crystal & symmetry & theory & width of the hyperbolic region [eV] & average interband ε₂ between 800 and 2500 nm \\
\hline
Sc5Pd4Sn & P4/mmm, tetragonal & DFT-r2SCAN & 0.00 & 28 \\
LaRhGa2Al4 & P4/mmm, tetragonal & DFT-r2SCAN & 0.00 & 36 \\
Cu5AgZn2 & Amm2, orthorhombic & DFT-r2SCAN & 0.00 & 18 \\
Mg5Pd2Zn5 & Immm, orthorhombic & DFT-r2SCAN & 0.00 & 45 \\
Ca3Mg7Pd4 & C2/m, monoclinic & DFT-r2SCAN & 0.00 & 46 \\
Ta5Nb4Mo & P4/mmm & DFT-r2SCAN & 0.00 & 14 \\
LaCu2GaAl & I-4m2, tetragonal & DFT-r2SCAN & 0.00 & 31 \\
Y4IrAg3 & P4/mmm & DFT-r2SCAN & 0.00 & 23 \\
MgZrTi & P4/nmm, tetragonal & DFT-r2SCAN & 0.00 & 49 \\
La8Au2Zn & C2/m & DFT-r2SCAN & 0.00 & 52 \\
ZnGaAl2 & P4/mmm, tetragonal & DFT-r2SCAN & 0.00 & 37 \\
BaMg2Cu & Cmcm, orthorhombic & DFT-r2SCAN & 0.00 & 34 \\
Y3Mg3PdCuAl & P-6, hexagonal & DFT-r2SCAN & 0.00 & 38 \\
Y2IrPtC & P4/mmm, tetragonal & DFT-r2SCAN & 0.00 & 15 \\
CoSn-type NiIn & - & DFT-r2SCAN & 0.00 & 32 \\
La2Cu2Ga3 & Cmcm, orthorhombic & DFT-r2SCAN & 0.00 & 34 \\
BaZn5 & Cmcm, orthorhombic & DFT-r2SCAN & 0.00 & 35 \\
TbNi4Si & Cmmm, orthorhombic & DFT-r2SCAN & 0.00 & 48 \\
Y8NSe4S3 & R-3m & DFT-r2SCAN & 0.00 & 28 \\
Sr4CaMg2 & R-3m & DFT-r2SCAN & 0.00 & 27 \\
La2Au2Bi & P4/mbm, tetragonal & r2SCAN+rVV10 & 0.00 & 37 \\
TaNb3Mo & P-1, triclinic & DFT-r2SCAN & 0.00 & 35 \\
LaMg4Al2 & Cmmm, orthorhombic & DFT-r2SCAN & 0.00 & 37 \\
Y2ScRu5B2 & P4/mbm, tetragonal & DFT-r2SCAN & 0.00 & 47 \\